Computed values

When the (100) surface of Pb4CdTe5 (No. 12) (7.7 Å thick film) is calculated with DFT (r2SCAN), the ionization potential is 4.77 eV.
We ran DFT (r2SCAN) on the (010) surface of Na3Sr2CaSb2Bi (Amm2) (13.9 Å film) and found that its ionization potential is 2.73 eV.
We ran N12-SX on the (10-10) surface of Rb2AgCoCl6 (No. 164) (17.8 Å thick film) and found that its ionization potential is 5.78 eV.
We ran HISS+SOC on the (100) surface of YAgSnTe3 (No. 11) (8.5 Å thick film) and found that its ionization potential is 4.71 eV.
We ran DFT-LDA on the (100) surface of KAuTe2 (No. 127) (12.1 Å thick film) and found that its ionization potential is 5.27 eV.
We ran hybrid DFT (HSE06) on the (010) surface of SrPb4Se5 (No. 71) (12.2 Å thick film) and found that its ionization potential is 4.71 eV.
When the (110) surface of Fr5Br2I3 (C2/m) (10.1 Å film) is calculated with r2SCAN+D3(BJ)-ATM, the ionization potential is 5.28 eV.
When the (100) surface of Rb2VCl3F (Immm) (8.4 Å film) is calculated with DFT (PBEsol) (remark: not the ground state), the ionization potential is 2.29 eV.
We ran HISS+SOC on a 2D sheet of BiSb3S3Te3 (No. 6) (2-layer) (remark: doubtful) and found that its ionization potential is 5.27 eV.
When the (001) surface of CsZnBr3 (No. 12) (17.4 Å thick film) is calculated with hybrid DFT (HSE06), the ionization potential is 7.20 eV.
We ran hybrid DFT (HSE06) on a slab cut parallel to the (010) plane of SrWO4 (≈12-Å-thick layer with the outermost O substituted by Se, indices in the ordered crystal's lattice basis) and found that its ionization potential is 6.21 eV.
When the (11-20) surface of HgZn2S2Se (No. 160) (5.9 Å thick film) is calculated with HISS, the ionization potential is 6.68 eV.